the Ru-doped Σ13 (510)[001] symmetric tilt GB in fcc Cu (substituted for Cu, areal solute concentration 3.07 atoms/nm²) was studied in r²SCAN, where its smallest distance between an ruthenium atom and any copper atom equals 2.61 Å, its Bader-analysis charge state of the ruthenium solute (negative = electrons gained) equals 0.01 e and its expansion normal to the boundary relative to the clean boundary equals -0.04 Å.